Relaxed structures from a DFT study of a free-standing (001) film of 6 cation layers cut from tetragonal (P42/nmc) HfO2; indexed on a 3.6 × 3.6 × 5.2 Å cell, at -3% biaxial strain, bare

They can include metastable forms, forms that only their symmetry keeps from distorting, and reference structures, such as a clean host or a free molecule. Many lattices were held, and may come from another functional. Learned potentials proposed many of the starting structures, and made any amorphous part.

A film (12 Hf and 24 O atoms), relaxed in r2SCAN+rVV10:
36
Lattice="4.8908 0 0 0 4.8908 0 0 0 29.8" pbc="T T F"
O 0.36 3.533 7.009
O 3.006 1.069 7.175
Hf 1.578 4.783 7.924
Hf 4.14 2.354 8.181
O 2.739 3.575 8.873
O 0.737 1.269 9.112
O 0.344 3.708 9.697
O 3.261 1.382 9.983
Hf 1.784 2.607 10.606
Hf 4.455 0.17 10.995
O 2.999 3.817 11.587
O 1.081 1.215 11.938
O 0.629 3.652 12.386
O 3.599 1.065 12.757
Hf 2.121 4.706 13.335
Hf 4.835 2.263 13.736
O 3.36 3.509 14.307
O 1.451 1.216 14.695
O 0.993 3.675 15.105
O 3.974 1.382 15.493
Hf 2.499 2.628 16.064
Hf 0.322 0.185 16.465
O 3.734 3.826 17.043
O 1.814 1.239 17.414
O 1.362 3.676 17.862
O 4.335 1.074 18.213
Hf 2.879 4.721 18.805
Hf 0.659 2.284 19.194
O 4.073 3.509 19.817
O 2.099 1.183 20.103
O 1.706 3.622 20.688
O 4.595 1.316 20.927
Hf 3.195 2.537 21.619
Hf 0.866 0.108 21.876
O 4.328 3.822 22.626
O 2.084 1.358 22.791
